Computed values

According to ωB97X-D3(BJ), the gas-phase protolysis NbH3Cp2 + HI → NbH2Cp2I + H2 has a r(Nb–I) for the bond formed in the first product of 2.84 angstrom, a Nb-I Mayer BO (bond formed, product 1) of 0.96, a Nb Hirshfeld charge (first product) of 0.46 e, a second-product H–H separation for the newly formed bond of 0.76 angstrom and a Mayer BO (new H-H bond, product 2) of 1.00.